Computed values

At the LDA level, V3Te2 (I4/mmm) shows a density of states N(E) averaged over approximately E_F ± 0.2 eV of 0.789 states/eV per atom, a Hill shear modulus of 28.65 GPa, an E_VRH of 74.65 GPa, a stiffness matrix element C11 of 181.4 GPa, a stiffness matrix element C12 of 72.93 GPa and a stiffness matrix element C13 of 19.16 GPa. According to LDA (VWN), SrFePtP2 (I-4m2, tetragonal) has a density of states N(E) averaged over approximately E_F ± 0.2 eV of 0.675 states/eV per atom. According to HSEsol+SOC, ZnSb2 (Immm, orthorhombic) has a density of states N(E) averaged over approximately E_F ± 0.2 eV of 0.451 states/eV per atom. At the rSCAN level, Ni2Au (I4/mmm) shows a density of states N(E) averaged over approximately E_F ± 0.2 eV of 0.920 states/eV per atom, an average Fermi velocity of 3.434 10⁵ m/s, a spin polarization P close to the Fermi level of -66.66 % and a max. atomic spin moment m_s of 0.694 Bohr magnetons. According to WC, Pd2MgCu3 (P4/mmm, tetragonal) (on the lattice of Pd2AgCu3) has a density of states N(E) averaged over approximately E_F ± 0.2 eV of 0.341 states/eV per atom. According to SG4, HgSnSTe (C2/m, monoclinic) has a density of states N(E) averaged over approximately E_F ± 0.2 eV of 0.306 states/eV per atom. According to SOGGA11, WVGeSi3 (Cm, monoclinic) has a density of states N(E) averaged over approximately E_F ± 0.2 eV of 0.356 states/eV per atom. According to HSE06, V3IrGeSi3 (R3, rhombohedral) (on the lattice of Co3IrGeSi3) has a density of states N(E) averaged over approximately E_F ± 0.2 eV of 0.302 states/eV per atom. At the LDA level, Mo8Pd (I4/mmm) shows a density of states N(E) averaged over approximately E_F ± 0.2 eV of 0.980 states/eV per atom. At the HSE06 level, TiNbSnC (P-3m1, trigonal) shows a density of states N(E) averaged over approximately E_F ± 0.2 eV of 0.350 states/eV per atom. According to r2SCAN, CuAl5 (P-1, triclinic) has a density of states N(E) averaged over approximately E_F ± 0.2 eV of 0.326 states/eV per atom. At the LDA level, AgO (P42/mmc, tetragonal) shows a density of states N(E) averaged over approximately E_F ± 0.2 eV of 0.443 states/eV per atom and an average Fermi velocity of 3.571 10⁵ m/s.